DFT results

HfTiO4 [P2/c], +1.6% biaxial strain in the (001) plane by DFT (PBE) -> calculated lowest direct bandgap 3.117 eV
TaLaP2Cl2 [R-3m] by HSE06+D3(BJ)-ATM -> calculated lowest direct bandgap 0.323 eV
Al4P3Sb [Cm] by GW (G0W0 from PBE) -> calculated lowest direct bandgap 1.489 eV
ZrSiO4 [R-3m], pressure: 6 GPa by HSE06@PBE -> calculated lowest direct bandgap 5.230 eV
PbGa2CaO6 [R-3], pressure: 3 GPa by DFT (PBEsol) -> calculated lowest direct bandgap 2.454 eV
Mo4S5Te3 [Pm], +2% uniaxial deformation along [010] by DFT-LDA (remark: doubtful: the gap is so narrow that the bands may be crossed or inverted) -> calculated lowest direct bandgap 0.876 eV
PbMgGe2N4 [Cm], pressure: 2 GPa by DFT (PBEsol) -> calculated lowest direct bandgap 1.358 eV
GaB2N3 [Imm2], (001)-plane biaxial strain: +0.8% by GW (G0W0 from PBEsol) -> calculated lowest direct bandgap 4.541 eV